DFT results

compound, symmetry, system, method, result, measured
CdS4SeZn4, "R3m, rhombohedral", -, PBE, directional harmonic mean hole mass ⟨1/mh*⟩⁻¹ 0.344 m_0, -
C, Fd-3m, "-1.5% biaxial strain in the (001) plane, other dimensions held", PBE+D4, directional harmonic mean hole mass ⟨1/mh*⟩⁻¹ 0.339 m_0; strain-induced change in total energy 9.800 meV/atom; avg. in-plane stress (+ = tension) -19.12 GPa, "C (diamond, Fd-3m): hole mass 1.1 m_e (single crystal, 1e+16 carriers per cm³, 300 K, type IIb, p-type, optical)"